First-principles data

* Ni8SnGeSi6 (Amm2): GFN1-xTB (tight binding) (remark: doubtful: it relaxed to a cell whose proportions differ from the given one's by over 8%) highest zone-centre vibration of the computed cell 309.4 cm⁻¹
* GaBNSb (R3m), neutral antisite B on the Ga sublattice, 28-atom simulation cell: rev-vdW-DF2 mean outward shift of the defect site's first shell of neighbours -0.413 Å, largest shift of a host atom 0.439 Å